Simulation summary

Task: estimate the MACE-MPA-0 (machine-learned potential) result for trigonal Pd₉SnPb₂ (P3̄m1, trigonal).
Answer: V/N 17 Å³ per atom

Q: What does r2SCAN+D3(BJ)-ATM give for the orthorhombic V₃Mo₂Ru(010) surface (Cmmm, orthorhombic) (6.4 Å thick)?
A: The density of states within about 0.2 eV of the Fermi energy is 0.983 states/eV per atom.

Task: estimate the TM result for O substituting for N in VTi3C3N (R3m) (1 in 4).
Answer: density of states within about 0.4 eV of the Fermi energy 0.365 states/eV per atom

Q: What does GGA-PBEsol give for Ba2GeO2Te2 (P21/m)?
A: The V/N is 25 Å³ per atom.

Task: estimate the GGA-PBEsol result for orthorhombic ordered Sn₀.₅Ge₀.₂₅Si₀.₂₅ (Ama2, orthorhombic) (remark: without LO-TO splitting).
Answer: highest optical phonon frequency at Γ 357 cm^-1

Q: What does HSE06+D3 give for a free-standing 2D crystal of monoclinic TiS₂I₂ (C2/m, monoclinic) (1-layer)?
A: The calculated VBM–CBM gap is 1.8 eV.

Q: What does GGA-PBEsol give for tetragonal BeHg₃Te₄ (I4̄2m, tetragonal)?
A: The arithmetic mean of the Voigt and Reuss shear moduli is 18.18 GPa, the Hill-averaged Young's modulus is 48.16 GPa, the elastic stiffness c11 is 61.16 GPa, the elastic stiffness c12 is 38.34 GPa, the elastic stiffness c13 is 38.36 GPa and the elastic stiffness c33 is 60.10 GPa.

Q: What does PBEsol+SOC give for Eu (P63/mmc)?
A: The density of states within about 0.2 eV of the Fermi energy is 2.857 states/eV per atom, the largest atomic spin magnetic moment is 6.692 Bohr magnetons and the max. abs. orbital moment on a single atom is 0.281 Bohr magnetons.
Experimentally, Eu (bcc, Im-3m) has an ordered moment of 5.9 μB (for Eu, helicoidal structure).

Task: estimate the r²SCAN result for tetragonal Cs₂AlF₅ (P4/mmm, tetragonal).
Answer: formation enthalpy -3.5 eV per atom

Task: estimate the GGA-PBEsol result for the tetragonal Rh₃Ni(100) surface (I4/mmm, tetragonal) (5.6 Å thick).
Answer: WF 5.1 eV

Q: What does PET-MAD-S 1.6 (machine-learned potential) give for orthorhombic ordered CsAuI₂.₅Br₀.₅ (Fmm2, orthorhombic)?
A: The enthalpy of mixing ΔH_mix from the I4/mmm end members CsAuBr₃ and CsAuI₃ is -1.374 meV per atom.

Task: estimate the MACE-MPA-0 (machine-learned potential) result for neutral antisite Fe on the Ni sublattice (FeNi) in tetragonal MoFeRhNi (I4̄m2, tetragonal) (relative to the pure elements, supercell of 36 atoms).
Answer: formation energy E_f 0.4 eV

Q: What does vdW-DF-C09 give for the (0001) surface of Ca2IrZn6 (P-3m1) (11.9 Å film)?
A: The WF is 3.5 eV.

Q: What does LDA give for the (001) surface of Ti4GaS8 (F-43m) (4.9 Å film)?
A: The density of states within about 0.2 eV of the Fermi energy is 0.873 states/eV per atom.

Q: What does optB88-vdW give for neutral antisite Hf on the Ir sublattice (HfIr) in rhombohedral Hf₂IrAl₃ (R3̄m, rhombohedral) (24-atom simulation cell)?
A: The density of states within about 0.4 eV of the Fermi energy is 0.735 states/eV per atom.

Q: What does r²SCAN give for neutral antisite Mo on the Nb sublattice (MoNb) (next to 6 Se) in orthorhombic NbMoSSe₃ (Pmm2, orthorhombic) (relative to the pure elements, supercell of 24 atoms) (remark: doubtful: it includes the strain energy of another functional's geometry)?
A: The formation energy E_f is 0.6 eV.

Q: What does PET-OMAD-S (machine-learned potential) give for the tetragonal SrMg₂Ag₄(100) surface (I4/mmm, tetragonal) (14.3 Å thick)?
A: The surface energy is 1.0 J/m^2.

Q: What does HSE06 give for the (100) surface of Ag2Ga2SSe3 (C2) (16.3 Å film)?
A: The calculated minimum direct band gap is 2.111 eV.

Q: What does HSE06 give for a neutral vacant Nb site (VNb) in trigonal TiSi₂NbC₄ (P3m1, trigonal) (relative to the pure elements, supercell of 32 atoms) (remark: doubtful: it includes the strain energy of another functional's geometry)?
A: The formation energy E_f is 4.3 eV.

Q: What does LDA give for a neutral vacant Ga site (VGa) (site 1 of 7) in triclinic ordered In₀.₁₂₅Ga₀.₈₇₅As₀.₂₅Sb₀.₇₅ (P1, triclinic) (relative to the pure elements, supercell of 32 atoms) (remark: doubtful: it includes the strain energy of another functional's geometry)?
A: The formation energy E_f is 2.4 eV.

Q: What does PET-MAD-S 1.6 (machine-learned potential) give for a neutral B interstitial in Ag6Cu5Al (Amm2) (36-atom cell, from the pure elements)?
A: The formation energy E_f is 1.4 eV.

Task: estimate the PET-OMat-S (machine-learned potential) result for FeCoNi3 (P3m1).
Answer: formation enthalpy 0.0 eV per atom

Q: What does HSE06+D3(BJ) give for a free-standing 2D crystal of monoclinic ZrPtSe₂Te₂ (Cm, monoclinic) (N = 2 layers)?
A: The calculated VBM–CBM gap is 0.5 eV.

Task: estimate the HSE06 result for AlIn3N4 (Pm-3m) (remark: doubtful: the cell and its end members may not have kept one structure).
Answer: enthalpy of mixing ΔH_mix from the Fm3̄m end members InN and AlN 200.5 meV per atom